* (100) Ni5Zn2As surface (I4/mmm), 9.0 Å thick: HSE12s theoretical band gap 0.00 eV
* BaMg2SbBi (Cm): PBEsol theoretical band gap 0.73 eV
* SrHOI (Pnma): HSE06 theoretical band gap 4.80 eV
* (010) Sc2Pt4AlGe surface (Amm2), 5.3 Å thick: r2SCAN theoretical band gap 0.00 eV
* (110) ordered CdS0.5Se0.5 surface (I41/amd), 5.9 Å thick: HSE06 theoretical band gap 0.00 eV
* (100) MgLaRhSi2 surface (I-4m2), 6.2 Å thick: vdW-DF-cx theoretical band gap 0.00 eV
* (110) Zr2Ti2VN5 surface (I4mm), 4.4 Å thick: PBEsol+DMFT theoretical band gap 0.00 eV
* FrAt (Pm-3m), (110) surface, 6.6 Å film: HSE06 theoretical band gap 3.46 eV
* wurtzite AlP (P63mc): HSE06@PBE theoretical band gap 2.67 eV [experiment: AlP (zinc blende, F-43m): band gap = 2.43 eV (298 K)]
* PdNi2Al3 (P4/mmm): r2SCAN-L theoretical band gap 0.00 eV
* Ag2CdGeSe3Te (Cm): PBEsol theoretical band gap 0.00 eV
* Mg4In2N (I41/amd), (110) surface, 4.6 Å film: HSE06 theoretical band gap 0.00 eV